DFT results

Be2ZnN2 [R-3m, rhombohedral] | DFT-r2SCAN | ε_inf: 6.36 | minimum optical phonon frequency at q = 0: 155 cm^-1 | ω_max(Γ) with LO–TO splitting: 971 cm^-1 | average frequency of the IR-active modes: 258 cm^-1
Ti16La2Ba13O48 [R3m, rhombohedral] | DFT-r2SCAN | ε_inf: 5.41 | minimum optical phonon frequency at q = 0: 66 cm^-1 | ω_max(Γ) with LO–TO splitting: 802 cm^-1 | average frequency of the IR-active modes: 138 cm^-1
NaLiBeF4 [Pnma] | DFT-r2SCAN | ε_inf: 1.80 | minimum optical vibrational frequency: 67 cm^-1 | ω_max(Γ) with LO–TO splitting: 976 cm^-1 | 1/ε∞ − 1/ε_0: 0.378
NbTiNdO6 [P3, trigonal] | r2SCANh | ε_inf: 4.42 | minimum optical phonon frequency at q = 0: 108 cm^-1 | ω_max(Γ) with LO–TO splitting: 791 cm^-1
ordered Ge0.875Si0.125 [P-43m, cubic] | r2SCANh | ε_inf: 14.40 | minimum optical phonon frequency at q = 0: 86 cm^-1 | ω_max(Γ) with LO–TO splitting: 394 cm^-1
ordered In0.125Al0.875N [Cm, monoclinic] | r2SCANh | ε_inf: 4.35 | minimum optical phonon frequency at q = 0: 149 cm^-1 | ω_max(Γ) with LO–TO splitting: 895 cm^-1
NaTaO3 [R-3c] | r2SCANh | ε_inf: 4.46 | minimum optical phonon frequency at q = 0: -74 cm^-1 | ω_max(Γ) with LO–TO splitting: 971 cm^-1
Ti6FeSbO16 [P2, monoclinic] | HSE06, on the structure from r2SCAN+U | ε_inf: 5.60
Sb8Se3S9 [P-1] | HSE06+D3 | ε_inf: 12.84 | minimum optical phonon frequency at q = 0: 27 cm^-1 | ω_max(Γ) with LO–TO splitting: 347 cm^-1 | in-plane birefringence Δn: 0.157
Zn4SiO6 [P2_1, monoclinic] | DFT-r2SCAN | ε_inf: 3.36 | minimum optical phonon frequency at q = 0: 81 cm^-1 | ω_max(Γ) with LO–TO splitting: 1006 cm^-1 | average frequency of the IR-active modes: 285 cm^-1
Y2Ba3O6 [I4/mmm, tetragonal] | DFT-r2SCAN | ε_inf: 3.86 | minimum optical phonon frequency at q = 0: 41 cm^-1 | ω_max(Γ) with LO–TO splitting: 647 cm^-1 | average frequency of the IR-active modes: 51 cm^-1 | lowest principal static relative permittivity: 21.2
Hf2YCsO6 [P-4, tetragonal] | r2SCAN0 | ε_inf: 2.98 | minimum optical phonon frequency at q = 0: 42 cm^-1 | ω_max(Γ) with LO–TO splitting: 748 cm^-1